{"compound": "tetragonal CaSr₂BN₃", "space_group": "P4/mmm", "method": "r2SCAN + SOC", "undoped carriers of each sign (600 K) [per cm³]": 4.4e+14}
{"compound": "hexagonal InAuS₂", "space_group": "P6₃/mmc", "method": "HSE06 + SOC", "undoped carriers of each sign (900 K) [per cm³]": 1.1e+15}
{"compound": "GeAs2-type SiP₂", "method": "r2SCAN + SOC", "undoped carriers of each sign (600 K) [per cm³]": 1.7e+14}
{"compound": "triclinic AgRb₂AsS₄", "space_group": "P1̄", "method": "r2SCAN + SOC", "undoped carriers of each sign (900 K) [per cm³]": 2.3e+15}
{"compound": "příbramite (CuSbSe₂)", "space_group": "Pnma", "method": "r2SCAN + SOC", "remark": "The undoped crystal's own electrons and holes change the coefficient by 10 μV/K or more up to 10¹⁸ per cm³ at 600 K and up to 10²⁰ at 900 K, and the second set's often at heavier doping and lower temperature too. Those values, of which some even have their sign reversed, hang on the gap, and on giving electrons and holes the same relaxation time. r2SCAN usually makes a gap too narrow", "undoped carriers of each sign (300 K) [per cm³]": 1.3e+14}